| formula | space group | functional | result |
|---|---|---|---|
| tetragonal SrPbBr₂F₂ | #99 | r2SCAN | shortest Sr–F bond length 2.50 Å; shortest Pb–F bond length 2.56 Å; shortest Pb–Br bond length 3.20 Å; shortest Sr–Br bond length 3.23 Å |
| trigonal Ta₃C₂ | #164 | r2SCAN | shortest Ta–C bond length 2.17 Å |
| tetragonal Ni₅CuGa₄ | #123 | r2SCAN | shortest Ni–Ga bond length 2.43 Å; shortest Ni–Cu bond length 2.46 Å |
| monoclinic K₂AgIn₃Se₆ | #15 | r²SCAN+rVV10 | shortest In–Se bond length 2.57 Å; shortest Ag–Se bond length 2.64 Å; shortest K–Se bond length 3.29 Å |
| trigonal SrCmIO₆ | #163 | r2SCAN | shortest I–O bond length 1.89 Å; minimum Cm–O interatomic distance 2.36 Å; shortest Sr–O bond length 2.56 Å |
| monoclinic AgGaTe₃ | #15 | r²SCAN+rVV10 | shortest Ga–Te bond length 2.63 Å; shortest Ag–Te bond length 2.71 Å |
| BaLaGe2 | Cmcm | r2SCAN | nearest-neighbour spacing d(Ge–Ge) 2.58 Å; shortest La–Ge bond length 3.22 Å; shortest Ba–Ge bond length 3.44 Å |
| orthorhombic Ba₂Ag₅Zn₅ | #38 | r2SCAN | shortest Ag–Zn bond length 2.65 Å; nearest-neighbour spacing d(Zn–Zn) 2.65 Å; shortest Ba–Ag bond length 3.40 Å |
| monoclinic K₂NaHgF₆ | #14 | r2SCAN | shortest Hg–F bond length 2.08 Å; shortest Na–F bond length 2.18 Å; shortest K–F bond length 2.62 Å |
| orthorhombic Cr₂SeSBr₂ | #25 | r²SCAN+rVV10 | shortest Cr–S bond length 2.41 Å; shortest Cr–Se bond length 2.47 Å; shortest Cr–Br bond length 2.51 Å |
| La2Ni4AlP3 | P-4m2 | r2SCAN | shortest Ni–P bond length 2.35 Å; shortest Ni–Al bond length 2.37 Å; shortest La–P bond length 3.06 Å |
| tetragonal La₂Ni₃CuP₄ | #115 | r2SCAN | shortest Ni–P bond length 2.29 Å; shortest Cu–P bond length 2.40 Å; shortest La–P bond length 3.08 Å |
| rhombohedral Ce₂SnAt₂ | #166 | r²SCAN+rVV10 | shortest Ce–Sn bond length 3.19 Å; shortest Ce–At bond length 3.37 Å |
| orthorhombic PbLu₂S₄ | #62 | r2SCAN | shortest Lu–S bond length 2.65 Å; shortest Pb–S bond length 2.99 Å |
| monoclinic Na₃PaHf₂Se₆ | #12 | r2SCAN | shortest Hf–Se bond length 2.72 Å; shortest Na–Se bond length 2.87 Å; shortest Pa–Se bond length 2.87 Å |
| tetragonal Fr₂VCl₅ | #123 | r²SCAN+U+rVV10 | shortest V–Cl bond length 2.37 Å; shortest Fr–Cl bond length 3.61 Å |
| monoclinic C₈H₁₆Cl₂O₂Pt | #15 | r²SCAN+rVV10 | shortest H–C bond length 1.09 Å; shortest C–O bond length 1.29 Å; shortest Pt–C bond length 1.94 Å; shortest Pt–Cl bond length 2.39 Å |
| orthorhombic Na₅BiTe₄ | #71 | r²SCAN+rVV10 | shortest Na–Te bond length 2.99 Å; shortest Bi–Te bond length 3.20 Å |
| tetragonal Ag₂MnCl₄ | #121 | r²SCAN+U+rVV10 | shortest Mn–Cl bond length 2.38 Å; shortest Ag–Cl bond length 2.57 Å |
| hexagonal Sc₈PtIn₃ | #186 | r2SCAN | shortest Sc–Pt bond length 2.62 Å; shortest Sc–In bond length 2.90 Å |
| monoclinic C₁₀H₁₂Cl₂CuO₆ | #15 | r²SCAN+rVV10 | shortest H–O bond length 0.97 Å; shortest H–C bond length 1.09 Å; shortest C–O bond length 1.26 Å; nearest-neighbour spacing d(C–C) 1.39 Å; shortest C–Cl bond length 1.72 Å; shortest Cu–O bond length 1.96 Å |
| monoclinic Na₃LiTh₂Se₆ | #12 | r²SCAN+rVV10 | shortest Th–Se bond length 2.90 Å; shortest Li–Se bond length 2.95 Å; shortest Na–Se bond length 3.00 Å |
| orthorhombic Zr₃NiCu₂ | #65 | r2SCAN | shortest Zr–Ni bond length 2.72 Å; shortest Zr–Cu bond length 2.76 Å |
| monoclinic ZrVTe₄ | #10 | r²SCAN+rVV10 | shortest V–Te bond length 2.75 Å; shortest Zr–Te bond length 2.87 Å |